DFT results

1. amorphous Ta66N34: DFT-r2SCAN (remark: a learned potential made the glass; some cells are partly ordered; not converged) thermopower S at T = 300 K -1.8 uV/K
2. W67Si33 glass: DFT-r2SCAN (remark: a learned potential made the glass; not converged) thermopower S at T = 300 K -1.9 uV/K
3. N47Mo36Si17 glass: DFT-r2SCAN (remark: a learned potential made the glass; not converged) thermopower S at T = 300 K -4.1 uV/K
4. Ta51Cu27N22 glass: DFT-r2SCAN (remark: a learned potential made the glass; not converged) thermopower S at T = 300 K -0.8 uV/K
5. B40Mo34W16Ti10 glass: DFT-r2SCAN (remark: a learned potential made the glass; not converged) thermopower S at T = 300 K -0.9 uV/K
6. amorphous Mg70Cu21Au9: DFT-r2SCAN (remark: a learned potential made the glass; not converged) thermopower S at T = 300 K -0.3 uV/K
7. amorphous W55B40Ta5: DFT-r2SCAN (remark: a learned potential made the glass; not converged) thermopower S at T = 300 K -5.4 uV/K
8. amorphous Ni50Zr50: DFT-r2SCAN (remark: a learned potential made the glass; not converged) thermopower S at T = 300 K 2.3 uV/K